crystal & space group & theory & remark & enthalpy of formation [eV per atom] \\
\hline
ScBAl2N4 & P3m1 & DFT (PBE) & doubtful: it includes the strain energy of another functional's geometry & -1.0 \\